Calculated properties

[r2SCAN+rVV10] Y4PTeSe2 (space group P2/m): ρ × λ (worst axis) = 35.2 ×10⁻¹⁶ Ω m²
[r²SCAN] tetragonal Sr₂MgZn₄Sn₃ (space group P-4m2, no. 115): ρ × λ (worst axis) = 98.5 ×10⁻¹⁶ Ω m²
[r²SCAN] monoclinic Au₈Ga₂Ge (space group C2/m, no. 12): ρ × λ (worst axis) = 18.6 ×10⁻¹⁶ Ω m²
[r²SCAN] tetragonal ZrPt₂Cu (space group P4/mmm, no. 123): ρ × λ (worst axis) = 31.0 ×10⁻¹⁶ Ω m²
[r²SCAN] Ag6AuBi (space group P-6m2): ρ × λ (worst axis) = 18.3 ×10⁻¹⁶ Ω m²
[r²SCAN] monoclinic MgAg₂Au₈ (space group C2/m, no. 12): ρ × λ (worst axis) = 13.0 ×10⁻¹⁶ Ω m²
[r²SCAN] monoclinic Mg₆PdGa₃ (space group P2₁/m, no. 11): ρ × λ (worst axis) = 23.8 ×10⁻¹⁶ Ω m²
[r²SCAN] SmPdAl (space group Pnma): ρ × λ (worst axis) = 27.6 ×10⁻¹⁶ Ω m²
[r²SCAN] monoclinic HfZrNiP (space group P2₁/m, no. 11): ρ × λ (worst axis) = 35.6 ×10⁻¹⁶ Ω m²
[r²SCAN] orthorhombic Ba₂Pd₂Si (space group Fdd2, no. 43): ρ × λ (worst axis) = 354 ×10⁻¹⁶ Ω m²
[r²SCAN] tetragonal TiFeIn₅ (space group P4/mmm, no. 123): ρ × λ (worst axis) = 26.1 ×10⁻¹⁶ Ω m²
[r²SCAN] orthorhombic LaRhIr (space group Imma, no. 74): ρ × λ (worst axis) = 23.0 ×10⁻¹⁶ Ω m²
[r²SCAN] Sc3MgCo (space group P21/m): ρ × λ (worst axis) = 38.0 ×10⁻¹⁶ Ω m², transport spin polarisation = 33 %
[r²SCAN] orthorhombic TiTa₅W₆ (space group Immm, no. 71): ρ × λ (worst axis) = 7.74 ×10⁻¹⁶ Ω m²
[r²SCAN] Mg3Al4 (space group R-3m): ρ × λ (worst axis) = 12.5 ×10⁻¹⁶ Ω m²
[r2SCAN+rVV10] orthorhombic SrLaPd (space group Cmcm, no. 63): ρ × λ (worst axis) = 31.1 ×10⁻¹⁶ Ω m²